DFT results

| crystal | symmetry | functional | result |
|---|---|---|---|
| LaNaO8S2 | No. 2 | DFT (r2SCAN) | mean Bader charge (Na) 0.92 e; mean Bader charge (La) 2.34 e; mean Bader charge (S) 4.08 e; mean Bader charge (O) -1.43 e |
| Ga9Y2Zr | No. 123 | DFT (r2SCAN) | mean Bader charge (Y) 1.47 e; mean Bader charge (Zr) 1.29 e; mean Bader charge (Ga) -0.47 e |